Ta2CN in P4/nmm, #129, (100) in-plane biaxial strain of +2% by SevenNet-0 (machine-learned potential) -> energy difference ΔE with respect to the unstrained lattice 9.472 meV atom⁻¹, average in-plane stress (tensile positive) 6.521 GPa
HfSnO4 in P21/m, #11, (010) in-plane biaxial strain of +1% by PBEsol -> energy difference ΔE with respect to the unstrained lattice 1.697 meV atom⁻¹, average in-plane stress (tensile positive) 2.569 GPa